Calculated properties

Calculations on SrSbO3 (space group #12) with HSE06 yield a calculated minimum direct energy gap of 2.793 eV.